With PBE, we obtain for orthorhombic W2HfTiO8 (Cmm2) a density of states within about 0.4 eV of the Fermi level of 0.420 states/eV per atom and an energy of mixing from WTiO4 and WHfO4 in the P-421m structure of -1.983 meV/atom. Calculations on Cd replacing Zn (Cd_Zn) in tetragonal ZnIn2 (I4/mcm) (x_Cd = 25%) with PBE yield a density of states within about 0.4 eV of the Fermi level of 0.391 states/eV per atom. Calculations on a neutral W vacancy defect (v_W) in trigonal HfWC (P3m1) (supercell size: 27 atoms) with PBE yield a density of states within about 0.4 eV of the Fermi level of 0.480 states/eV per atom. With LDA, we obtain for Zr replacing Ti (Zr_Ti) (site 1 of 2) in monoclinic TiWN (Cm) (x_Zr = 16.7%) a density of states within about 0.4 eV of the Fermi level of 0.405 states/eV per atom. Calculations on a neutral Nb-on-W antisite defect (Nb_W) (next to 3 S and 3 Se) in triclinic NbWS3Se (P1) (supercell size: 24 atoms) with r2SCAN+D3(BJ)+SOC yield a density of states within about 0.4 eV of the Fermi level of 0.459 states/eV per atom. With PBEsol, we obtain for a neutral Ce vacancy defect (v_Ce) in tetragonal CeMn2Ge2 (I4/mmm) (supercell size: 25 atoms) (remark: doubtful) a density of states within about 0.4 eV of the Fermi level of 1.434 states/eV per atom, a spin polarisation near the Fermi level of -35.61 % and a net spin moment of the cell of 17.57 μB. Calculations on hexagonal WVS4 (P-6m2) with PBE+D3(BJ) yield a density of states within about 0.4 eV of the Fermi level of 0.283 states/eV per atom, a spin polarisation near the Fermi level of -19.76 % and a largest spin moment on one atom of 0.734 μB. Calculations on orthorhombic LiLaSnP2 (Pmmm) with r2SCAN yield a density of states within about 0.4 eV of the Fermi level of 0.301 states/eV per atom. Calculations on Zn replacing Al (Zn_Al) (site 1 of 2) in tetragonal TiNbRu4Al2 (P4/mmm) (1 out of 8) with PBEsol yield a density of states within about 0.4 eV of the Fermi level of 0.667 states/eV per atom. With PBEsol, we obtain for MgZn2-type CaLi2 a density of states within about 0.4 eV of the Fermi level of 0.711 states/eV per atom. With revPBE, we obtain for a neutral Nb vacancy defect (v_Nb) in orthorhombic Ti3NbC2 (Imm2) (supercell size: 24 atoms) a density of states within about 0.4 eV of the Fermi level of 0.657 states/eV per atom. Calculations on Pd (palladium) with LDA (remark: doubtful) yield a density of states within about 0.4 eV of the Fermi level of 1.539 states/eV per atom.